Q: What does transition-state theory on rev-vdW-DF2//r2SCAN+rVV10 (no better than guessing on published processes) give for the initial uptake of tetrakis(dimethylamido)hafnium after the inhibitor 1,3-dimethylimidazol-2-ylidene (100 Pa; a full layer wherever it stays) on clean Cu(111) vs. amorphous SiO₂ with 4.1 OH/nm² (at 10 Pa precursor) (remark: this method missed its lab check on sticking probabilities; first steps on ideal surfaces, not a film's selectivity; one patch of a glass that a learned potential made; the slab has a lower form; this approach missed its lab check on selectivity; uptake on Cu(111) is rough; uptake on SiO2 is rough)?
A: The log10 of the uptake rate on Cu(111) over that on SiO2 (150 °C) is -23.1 and the log10 of the uptake rate on Cu(111) over that on SiO2 (250 °C) is -18.7.